HSE predicts that a neutral La vacancy (V_La) (5-fold site) in tetragonal La2Sb (P4/nmm) (24-atom supercell) has a DOS within ~0.4 eV of EF of 0.814 states/eV per atom.
BLYP gives a neutral vanadium self-interstitial in trigonal Ta2VO6 (P-31m) (vs. pure elements, 27 atoms/cell) (remark: doubtful: it includes the strain energy of another functional's geometry) a defect formation enthalpy ΔHf of 0.85 eV.
HSE predicts that Rb4KF5 (I4/mmm) has a calculated lowest direct bandgap of 7.637 eV.
LDA predicts that a neutral Se-on-Te antisite in a sheet of In2SSeTe (35-atom cell, from the pure elements) (remark: doubtful: it includes the strain energy of another functional's geometry) has a defect formation enthalpy ΔHf of -0.51 eV.